First-principles data

Task: estimate the DFT (r2SCAN) result for BaSrO2 (P4/mmm, No. 123).
Answer: c44 42.46 GPa, Poisson's ratio (Voigt–Reuss–Hill average) 0.267, longitudinal acoustic velocity (polycrystalline average) 5.108 km/s, aggregate shear-wave velocity VS 2.879 km/s and elastic-constant Debye temperature TD 355.0 K

Q: What does MACE-MPA-0 (machine-learned potential) give for Cu2HgSiS4 (I-42m)?
A: The c44 is 33.96 GPa, the Poisson's ratio (Voigt–Reuss–Hill average) is 0.344, the longitudinal acoustic velocity (polycrystalline average) is 4.489 km/s, the aggregate shear-wave velocity VS is 2.188 km/s and the elastic-constant Debye temperature TD is 270.5 K.

Task: estimate the PET-OMat-S (machine-learned potential) result for TiNb3C2N2 (I4/mmm, No. 139).
Answer: c44 106.3 GPa, Poisson's ratio (Voigt–Reuss–Hill average) 0.287, longitudinal acoustic velocity (polycrystalline average) 8.123 km/s, aggregate shear-wave velocity VS 4.436 km/s and elastic-constant Debye temperature TD 663.6 K

Q: What does PET-MAD-S 1.6 (machine-learned potential) give for MgScZr2 (P4mm, No. 99)?
A: The c44 is 45.70 GPa, the Poisson's ratio (Voigt–Reuss–Hill average) is 0.351, the longitudinal acoustic velocity (polycrystalline average) is 4.313 km/s, the aggregate shear-wave velocity VS is 2.066 km/s and the elastic-constant Debye temperature TD is 241.2 K.

Q: What does PET-OMat-S (machine-learned potential) give for PtPd4Ni4 (I4/mmm, No. 139)?
A: The c44 is 96.11 GPa, the Poisson's ratio (Voigt–Reuss–Hill average) is 0.345, the longitudinal acoustic velocity (polycrystalline average) is 4.767 km/s, the aggregate shear-wave velocity VS is 2.320 km/s and the elastic-constant Debye temperature TD is 326.0 K.

Q: What does MACE-MPA-0 (machine-learned potential) give for FePt2Mn (Cmmm, No. 65)?
A: The c44 is 115.8 GPa, the Poisson's ratio (Voigt–Reuss–Hill average) is 0.327, the longitudinal acoustic velocity (polycrystalline average) is 4.589 km/s, the aggregate shear-wave velocity VS is 2.329 km/s and the elastic-constant Debye temperature TD is 319.8 K.

Q: What does MACE-MPA-0 (machine-learned potential) give for LiBeAs (P63mc, No. 186)?
A: The c44 is 50.59 GPa, the Poisson's ratio (Voigt–Reuss–Hill average) is 0.260, the longitudinal acoustic velocity (polycrystalline average) is 6.178 km/s, the aggregate shear-wave velocity VS is 3.521 km/s and the elastic-constant Debye temperature TD is 484.9 K.

Q: What does PET-OMat-S (machine-learned potential) give for ZrNb2CrC4 (R3m, No. 160)?
A: The c44 is 174.9 GPa, the Poisson's ratio (Voigt–Reuss–Hill average) is 0.249, the longitudinal acoustic velocity (polycrystalline average) is 7.970 km/s, the aggregate shear-wave velocity VS is 4.609 km/s and the elastic-constant Debye temperature TD is 682.5 K.

Task: estimate the EAM (force field) result for Co4Ni3Cu3 (P3m1).
Answer: c44 52.94 GPa and Poisson's ratio (Voigt–Reuss–Hill average) 0.308

Task: estimate the SevenNet-0 (machine-learned potential) result for Rh5Zn4Si (P4/mmm).
Answer: c44 61.18 GPa, Poisson's ratio (Voigt–Reuss–Hill average) 0.369, longitudinal acoustic velocity (polycrystalline average) 5.240 km/s, aggregate shear-wave velocity VS 2.387 km/s and elastic-constant Debye temperature TD 334.9 K

Q: What does MACE-MPA-0 (machine-learned potential) give for Ir2InGa (P4/mmm, No. 123)?
A: The c44 is 63.51 GPa, the Poisson's ratio (Voigt–Reuss–Hill average) is 0.358, the longitudinal acoustic velocity (polycrystalline average) is 4.427 km/s, the aggregate shear-wave velocity VS is 2.082 km/s and the elastic-constant Debye temperature TD is 279.0 K.

Task: estimate the MACE-MPA-0+D3(BJ) (machine-learned potential) result for LaAuO (P4/nmm, No. 129).
Answer: c44 29.89 GPa and Poisson's ratio (Voigt–Reuss–Hill average) 0.335

Task: estimate the SevenNet-l3i5 (machine-learned potential) result for NiZnAl4 (I41/amd, No. 141).
Answer: c44 34.00 GPa, Poisson's ratio (Voigt–Reuss–Hill average) 0.374, longitudinal acoustic velocity (polycrystalline average) 5.574 km/s, aggregate shear-wave velocity VS 2.497 km/s and elastic-constant Debye temperature TD 330.6 K

Q: What does SevenNet-l3i5 (machine-learned potential) give for BaBeAsH (P3m1, No. 156)?
A: The c44 is 28.22 GPa, the Poisson's ratio (Voigt–Reuss–Hill average) is 0.295, the longitudinal acoustic velocity (polycrystalline average) is 4.440 km/s, the aggregate shear-wave velocity VS is 2.395 km/s and the elastic-constant Debye temperature TD is 296.3 K.

Q: What does PET-MAD-S 1.6 (machine-learned potential) give for BaIn2Po4 (I422)?
A: The c44 is 12.06 GPa, the maximum phonon frequency at Γ (simulation cell) is 161.8 cm⁻¹, the Poisson's ratio (Voigt–Reuss–Hill average) is 0.284, the longitudinal acoustic velocity (polycrystalline average) is 2.239 km/s, the aggregate shear-wave velocity VS is 1.231 km/s and the elastic-constant Debye temperature TD is 119.0 K.

Q: What does MACE-MPA-0 (machine-learned potential) give for BaIrGe (P4/nmm, No. 129)?
A: The c44 is 6.04 GPa, the Poisson's ratio (Voigt–Reuss–Hill average) is 0.243, the longitudinal acoustic velocity (polycrystalline average) is 2.547 km/s, the aggregate shear-wave velocity VS is 1.485 km/s and the elastic-constant Debye temperature TD is 158.3 K.

Q: What does SevenNet-l3i5 (machine-learned potential) give for Ti2Ni2GaBi (I-42d, No. 122)?
A: The c44 is 18.49 GPa, the maximum phonon frequency at Γ (simulation cell) is 269.1 cm⁻¹, the Poisson's ratio (Voigt–Reuss–Hill average) is 0.385, the longitudinal acoustic velocity (polycrystalline average) is 4.301 km/s, the aggregate shear-wave velocity VS is 1.860 km/s and the elastic-constant Debye temperature TD is 241.9 K.

Q: What does PET-OMAD-S (machine-learned potential) give for InAl5P3As3 (P3m1)?
A: The c44 is 20.51 GPa and the Poisson's ratio (Voigt–Reuss–Hill average) is 0.361.

Task: estimate the SevenNet-l3i5+D3(BJ) (machine-learned potential) result for LaY2AlO6 (R3).
Answer: c44 52.08 GPa, maximum phonon frequency at Γ (simulation cell) 665.9 cm⁻¹, Poisson's ratio (Voigt–Reuss–Hill average) 0.312, longitudinal acoustic velocity (polycrystalline average) 6.413 km/s, aggregate shear-wave velocity VS 3.351 km/s and elastic-constant Debye temperature TD 476.8 K

Task: estimate the PET-OMAD-S (machine-learned potential) result for La3BiS2 (P-3m1).
Answer: c44 45.33 GPa, Poisson's ratio (Voigt–Reuss–Hill average) 0.341, longitudinal acoustic velocity (polycrystalline average) 3.740 km/s, aggregate shear-wave velocity VS 1.837 km/s and elastic-constant Debye temperature TD 202.4 K

Task: estimate the PET-OMAD-S (machine-learned potential) result for Ru3Ga (P63/mmc) (remark: doubtful: the cell is unstable against strain in DFT).
Answer: c44 78.48 GPa and Poisson's ratio (Voigt–Reuss–Hill average) 0.366

Task: estimate the PET-OMat-S (machine-learned potential) result for Sc2TiMnSi2 (P-4m2, No. 115).
Answer: c44 66.31 GPa and Poisson's ratio (Voigt–Reuss–Hill average) 0.287

Task: estimate the PET-OMat-S (machine-learned potential) result for BaHfAs2 (R-3m, No. 166).
Answer: c44 51.80 GPa, Poisson's ratio (Voigt–Reuss–Hill average) 0.258, longitudinal acoustic velocity (polycrystalline average) 4.003 km/s, aggregate shear-wave velocity VS 2.288 km/s and elastic-constant Debye temperature TD 252.4 K

Q: What does PET-OMAD-S (machine-learned potential) give for WMoGe2Si2 (P4/mmm, No. 123)?
A: The c44 is 146.6 GPa, the Poisson's ratio (Voigt–Reuss–Hill average) is 0.196, the longitudinal acoustic velocity (polycrystalline average) is 6.415 km/s, the aggregate shear-wave velocity VS is 3.945 km/s and the elastic-constant Debye temperature TD is 536.9 K.